rhombohedral CsInI₂ in R-3m was studied in r2SCAN+rVV10, where its bulk modulus equals 14 GPa.
tetragonal ZnMnTeO₆ in P4₂nm was studied in r2SCAN+U, where its bulk modulus equals 201 GPa.
Mo2SbS2 in P21/m was studied in DFT-r2SCAN, where its bulk modulus equals 86 GPa.
Within DFT-r2SCAN, tetragonal RbSrNb₂O₆ in P4/mmm is found to have a bulk modulus of 192 GPa.
monoclinic La₂B₈O₁₅ in P2/c was studied in DFT-r2SCAN, where its bulk modulus equals 189 GPa.
tetragonal Sr₄Fe₃O₁₀ in I4/mmm was studied in DFT-r2SCAN, where its bulk modulus equals 145 GPa.
Within DFT-r2SCAN, Tm₃Al₅O₁₂ garnet is found to have a bulk modulus of 195 GPa.
Within r2SCAN+rVV10, orthorhombic ordered Mg₀.₇₅Hg₀.₂₅O in Pmn2₁ is found to have a bulk modulus of 120 GPa.
orthorhombic Mn₅Ga₃ in Cmmm was studied in DFT-r2SCAN, where its bulk modulus equals 79 GPa.
rhombohedral Bi₂Sb₂Se₃ in R-3m was studied in r2SCAN+D4, where its bulk modulus equals 36 GPa.
L21 Cu₂TiIn was studied in DFT-r2SCAN, where its bulk modulus equals 135 GPa.
Hf2N2S in Immm was studied in r2SCAN+rVV10, where its bulk modulus equals 147 GPa.
Within DFT-r2SCAN, tetragonal Hf₂Ge in I4/mcm is found to have a bulk modulus of 141 GPa.
TaV2O6 in P1 was studied in r2SCAN+U, where its bulk modulus equals 157 GPa.
trigonal K₂Ca₂Ge₂O₇ in P-31m was studied in DFT-r2SCAN, where its bulk modulus equals 91 GPa.
Within r2SCAN+rVV10, cubic ordered Ba₀.₅Sr₀.₅Hf₀.₅Zr₀.₅O₃ in F-43m is found to have a bulk modulus of 169 GPa.
Within DFT-r2SCAN, hexagonal Zr₂ZnN in P6₃/mmc is found to have a bulk modulus of 137 GPa.
Within DFT-r2SCAN, rhombohedral ordered Ga₀.₂₅Al₁.₇₅O₃ in R-3 is found to have a bulk modulus of 254 GPa.
cubic ZrCu₄Ag in F-43m was studied in DFT-PBEsol, where its bulk modulus equals 158 GPa.
LiNiRhF6 in P42nm was studied in r2SCAN+U, where its bulk modulus equals 92 GPa.
Within r2SCAN+rVV10, cubic Mg₃MnSe₄ in P-43m is found to have a bulk modulus of 52 GPa.
Within DFT-r2SCAN, tetragonal Na₈BeAl₄Si₇O₂₄Cl₂ in P-4 is found to have a bulk modulus of 61 GPa.
Within DFT-r2SCAN, monoclinic Mg₃Ga₂Se₆ in C2 is found to have a bulk modulus of 41 GPa.
Within DFT-r2SCAN, hexagonal Ti₂MnFe₃ in P6₃/mmc is found to have a bulk modulus of 124 GPa.